Simulation summary

r²SCAN+rVV10 run on polar orthorhombic (Pca21) Hf0.5Zr0.5O2 with Zn on 3.12% of the cation sites and compensating vacancies on 1.56% of the O sites, (001) film at +2% biaxial strain, one quasi-random Zr16Hf15ZnO63 cell, uniform polarization reversal with the polar and spacer layers swapping roles finished: mean distance moved by the anions relative to the cations = 0.498 Å, effective charge of an anion over its travel = -1.88 e
r²SCAN on HSE06 geometries run on wurtzite AlN [P63mc], Li on Al's site next to Ti on Al's site, charge +1, spin 1, about C1 symmetry, nucleus: N with 3 Al at 1.89 to 1.90 Å and 1 Li at 2.28 Å, 3.45 Å from the atom with the most spin (remark: the ground state is unsure; in a test radical the isotropic part was over 25% off the all-electron value) finished: isotropic part of the nitrogen-14 hyperfine tensor = 19.8 MHz, ¹⁴N anisotropic hyperfine constant b (A∥ = a + 2b) = 15.9 MHz
rev-vdW-DF2 run on bare β-Ga2O3(010), ordered monolayer of the phosphonic acid C12H27O3P (R-PO(OH)2 → RPO3H* + H*, R = dodecyl, H* on a surface anion), 4.37 molecules per nm², 3 per cell (remark: this kind of calculation missed its lab check; protons moved, so the layer isn't quite the equation's product) finished: monolayer height, measured from the uncoated surface's highest atom to the molecules' highest atom with H omitted = 14.9 Å
rev-vdW-DF2 run on hydroxylated (101) face of α-cristobalite SiO2 with 4.9 OH nm⁻² present as single silanols, band of the symmetric N-C stretch of CH3 bonded to N (mixed with the torsion of OH bonded to Si; Si-O stretch of OH bonded to Si; the lower in wavenumber of 2 such; one mode per cell) at the reacting site after the step O-H* + SiMe2(NMe2)2 → O-SiMe(NMe2)2* + CH4, A_cell = 1.6 nm² (remark: such values missed their lab check in r2SCAN+rVV10; the product may have lower forms) finished: harmonic frequency = 923 cm⁻¹
r²SCAN-D4/SMD//B3LYP-D4 run on wet-chemical oxidation of the Si-H bond of edge Si(OH)-H on an H-capped Si₁₀ cluster approximating a Si(100) surface, by H2O2 with added HCl, in water, 3 extra explicit H2O, preassociated etchant at 1 mol/L, multistep oxidation (remark: this method missed its lab check) finished: ΔG‡ at 25 °C (maximum rise in G from the reactants or any prior minimum) = 77.5 kJ mol⁻¹, log10 k (Eyring, per bond, k in s⁻¹, 25 °C, 1 M preassociated etchant) = -0.8
HSE06-D3//r²SCAN+rVV10 run on atomic N adsorbed on hydroxylated tetragonal SrTiO3(001), SrO-ended, with 3.3 OH that bridge two Sr and 3.3 lattice OH per nm², θ = 0.83 nm⁻² (remark: not checked against measurements; the real surface's reconstruction is left out; the surface is metastable, as it has a lower form; a bond of the surface opens) finished: E_ads (negative for stable adsorption) = -1.83 eV, E_ad referenced to 0.5 N2 = 3.08 eV
rev-vdW-DF2 run on 6-layer MoS2 stack with AbA CaC AbA BcB AbA BcB stacking, stacking listed bottom to top, anions in uppercase (remark: not checked against measurements) finished: valence band edge referenced to the upper vacuum level = -5.554 eV, conduction-band minimum (CBM) measured from the upper-surface vacuum level = -4.651 eV
r²SCAN+rVV10 run on hydroxylated monoclinic ZrO2(-111) surface bearing 4.5 bridging OH per nm², reaction O-AlMe(OiPr)* + H2O → O-Al(OH)(OiPr)* + CH4 (co-reactant's ligand exchange; following O-H* + AlMe2(OiPr) → O-AlMe(OiPr)* + CH4; the grafted Al is bonded to two O of the surface), lateral cell size 1.33 nm² (remark: not checked against measurements) finished: reaction energy after byproduct desorption, relative to the separated reactants = -1.63 eV, overall reaction energy at the most favourable site found (isolated reactants → isolated products) = -1.70 eV, ΔE_rxn from separated reactants to products still adsorbed on the surface = -1.80 eV, desorption energy of the gas-phase product = 0.17 eV
CCSD(T) with measured sublimation enthalpies and rev-vdW-DF2's formation energy of the solid run on reaction MoO2Cl2(g) + 5 SiH2I2(g) → MoSi2(s) + SiCl2(g) + 2 SiO(g) + 5/2 H2(g) + 5 HI(g) + 5 I(g) finished: enthalpy of reaction at 298 K = 11.82 eV
r²SCAN molecular dynamics run on pristine (100) facet of TiN, one impact of a neutral 15 eV Ar atom, incidence angle 0° from the normal, aimed 0.1 Å from the highest Ti, line passing an Ti (depth 0.2 Å) at 0.10 Å and an N (depth 2.2 Å) at 0.10 Å, 0 K, depths below the host's topmost atom, negative if above (remark: one trajectory, not a mean) finished: instantaneous slab kinetic energy (t = 194.4 fs) = 3.88 eV
RPBE//rev-vdW-DF2 run on the reaction SiH4* → SiH3* + H* on Si-terminated IrSi(011) (axes b < a < c) precovered with 2.5 CH2CHCH2 per nm², 1.57 nm² cell (remark: any barrier to entering the layer is left out) finished: E_TS − E(gas-phase reactant) = 0.77 eV
r²SCAN+rVV10//rev-vdW-DF2 run on SiH(CH3)3 adsorbed at Ru(0001) with 3.1 nm⁻² of pre-adsorbed Me-amd, 1.59 nm² cell, Me-amd: N,N'-dimethylacetamidinate (remark: the same calculation in rev-vdW-DF2 missed its lab check on clean surfaces) finished: adsorption energy (negative values indicate binding) = -0.42 eV
transition-state theory on r²SCAN on r²SCAN+rVV10 geometries run on amorphous Si40O70 cell representing SiOₓ at x = 1.75, one HF molecule (remark: not checked against measurements; the glass is a bond-switching model; may hold only below about 10^3 Pa; uncertain by an order of magnitude or more; a real film may be far more permeable; in some cells one of the path's saddles is unconfirmed, so the barrier may be too low) finished: log₁₀[P/(mol m⁻¹ s⁻¹ Pa⁻¹)] for the dilute gas at 25 °C, 5-cell median = -19.9
PBEsol on rescaled r²SCAN geometries run on HfN [#225], unsupported 1.35-nm-thick nanosheet with (100) faces, made, 6-atomic-layer film with current flowing along [001] at 300 K (remark: not checked against measurements) finished: Sharvin conductance per unit width = 14.8 G₀/nm, Sharvin conductance per unit cross section G_Sh/A = 0.852 ×10¹⁵ S/m², ballistic conductance per area normalized to the bulk value = 0.790, bulk-normalized conductivity (CRTA, same τ as bulk) = 0.731
harmonic transition-state theory on optB88-vdW//rev-vdW-DF2 run on reaction Ta(Cp)* → Ta(cyclo[CCHCHCHCH])* + H* on Si-terminated TaSi2(10-12) precovered with 11.8 Si per nm², lateral cell area: 1.53 nm² (remark: the same calculation in rev-vdW-DF2 missed its lab check on clean surfaces' barriers) finished: decadic logarithm of the forward rate coefficient in s⁻¹ at 200 °C = -8.0, decadic logarithm of the forward rate coefficient in s⁻¹ at 300 °C = -4.3, decadic logarithm of the forward rate coefficient in s⁻¹ at 400 °C = -1.7, 300 °C reverse rate constant per site at unit coverages, log10(k/s⁻¹) = -2.6
LDA run on Pca2₁ HfO2 with 6.25% Ca on cation sites, compensated by vacancies on 3.12% of O sites, ε_xx = ε_yy = +2% referred to the polar phase's (111) plane, this phase's own lowest-energy orientation, one SQS realization, Hf30Ca2O62 (remark: not checked against measurements) finished: energy relative to the polar orthorhombic Pca2_1 film = 0.0 meV per formula unit
TASK on r²SCAN geometries run on W-doped cubic SrTiO3 (Pm-3m) with 6.25% of the Ti sites substituted (1.0×10²¹ cm⁻³), regularly spaced neutral dopants, constrained to the pristine r2SCAN cell, no SO coupling (remark: not checked against measurements) finished: n/N_D = 2
PBEsol run on H diffusion along the Σ5 (210)[001] symmetric tilt grain boundary in bcc Nb (remark: the same calculation in r2SCAN missed its lab check) finished: relative energy of substitutional H, referenced to the most stable H state there = 1.01 eV, energy of the H interstitial relative to the lowest-energy H configuration there = 0.00 eV
HSE06 run on quartz-type GeO2, Al_Ge-Hf_Ge complex, charge 0, spin 1/2, about C1 symmetry, nucleus: O with 1 Ge at 1.74 Å and 1 Al at 1.75 Å, 2.46 Å from the atom with the most spin (remark: HSE06, which gave the structure, may spread the hole too far) finished: smallest-magnitude principal value of the ¹⁷O hyperfine tensor = 11.6 MHz, intermediate-magnitude principal value of the ¹⁷O hyperfine tensor = 11.7 MHz, largest-magnitude principal value of the ¹⁷O hyperfine tensor = -116 MHz, A_iso^core(¹⁷O) = 36.0 MHz
transition-state theory on RPBE with PBEsol's prefactor run on isolated Ag adatom at a close-packed step edge of V(110) (remark: the same calculation in r2SCAN+rVV10 missed its lab check on barriers; the prefactor is assumed, and may be tenfold off) finished: exchange rate per path for step descent at 25 °C = 930 s⁻¹, exchange rate per path for step descent at 100 °C = 63000 s⁻¹, exchange rate per path for step descent at 250 °C = 7.7e+06 s⁻¹, exchange rate per path for step descent at 400 °C = 1.1e+08 s⁻¹
HSE06 ΔSCF run on SiO2 on Si(001), Si atom (bonded to 1 H at 1.45 Å, 1 O at 1.66 Å and 2 Si at 2.34 to 2.36 Å; bonded to the added H; 0.7 Å into the Si from the interface) at a regular Si-Si bond with added 2 H (charge 0; 1.2 Å into the amorphous SiO2 from the interface) in a stack (remark: atoms' shifts narrowly missed their lab check; one small model of the interface; the frozen core made Si's shifts 12% too large in test molecules) finished: Si 2p core-level shift (CLS) referenced to the same atom in the defect-free cell = -0.08 eV
HSE06 on r²SCAN geometries run on amorphous gallium zinc oxide with an atomic Ga:Zn ratio of 1:2, O atom (bonded to 1 Ga and 2 Zn; 2.79 Å from the defect) at an O vacancy holding one H (charge +1; as H on metal; the missing O was bonded to 1 Ga and 2 Zn; nearest metals Ga at 1.8 Å, Zn at 1.9 Å, Zn at 2.6 Å, Zn at 3.4 Å and Ga at 3.4 Å) (remark: such values missed their lab check; a learned potential made the glass; the sign means little, as η is near 1) finished: nuclear quadrupole coupling constant C_Q of ¹⁷O = 2.68 MHz
LAK on r²SCAN geometries run on amorphous In-Ga-Zn-O (In:Ga:Zn = 3:2:1), In atom (bonded to 6 O; 3.30 Å from the defect) at an O vacancy holding two H (charge 0; as two H on metals; the missing O was bonded to 1 In, 1 Ga and 1 Zn; nearest metals Ga at 1.8 Å, Zn at 1.9 Å, In at 2.2 Å, Ga at 3.2 Å and Ga at 3.5 Å) (remark: such values missed their lab check, which had only other elements; a learned potential made the glass; the sign means little, as η is near 1) finished: ¹¹⁵In quadrupolar coupling constant C_Q = -227 MHz
LDA run on AlN with dual cation substitution by Zn (25%) and Mo (8.33%) in the layered-hexagonal (h-BN-type) phase, layers held planar, fully relaxed, single Al32Zn12Mo4N48 SQS (remark: not checked against measurements; an electronic state is unsure; a structure has almost no gap, so the k-mesh may be too coarse) finished: E − E_wz = 164.8 meV per formula unit